Computed values

AgCu2 (I4/mmm)
functional: optB88-vdW
remark: doubtful
mean Fermi velocity: 9.748 10⁵ m/s

rock-salt indium nitride (No. 225), -0.8% biaxial strain in the (110) plane
functional: PBEsol
remark: doubtful: the gap is so narrow that the bands may be crossed or inverted
calculated smallest direct gap: 0.882 eV
experiment: unstrained InN (wurtzite, P63mc): band gap 0.7 eV (298 K, approximate)

SnPtS2Te2 (P2/m), -1.2% uniaxial strain along [100]
functional: rVV10
remark: doubtful: it relaxed to a cell whose proportions differ from the given one's by over 8%
lowest optical phonon at the zone centre (negative if imaginary): 69.60 cm⁻¹

Cl₆CsInKLi (No. 156)
functional: HSE06
calculated band gap: 5.0 eV

Eu₂FeH₆ (No. 225), -0.5% biaxial strain in the (001) plane
functional: HSE06
volume: 11 Å³/atom

Ir₃PbSn₂ (No. 155)
functional: r2SCAN+SOC
volume: 20 Å³/atom

Ti5ZnAl4 (P4/mmm)
functional: r2SCAN
phonon-limited resistivity at 300 K: 26 μΩ cm

Cd₂HgTe₄Zn (No. 156), +4.5% shear strain between [0001] and [11-20]
functional: HISS
lowest optical phonon at the zone centre (negative if imaginary): 23.31 cm⁻¹

CuHf₂Ru (No. 225)
functional: r2SCAN+SOC
density of states within about 0.2 eV of the Fermi level: 0.653 states/eV per atom
mean Fermi velocity: 3.671 10⁵ m/s

ZrRu3Si2 (P6/mmm)
functional: BEEF-vdW
remark: without LO-TO splitting
highest zone-center phonon frequency: 468 cm-1

vacancy-ordered double perovskite rubidium hexabromotellurate (No. 225)
functional: PBEsol
calculated smallest direct gap: 2.124 eV

AsTi₂ (No. 129)
functional: r2SCAN
volume: 16 Å³/atom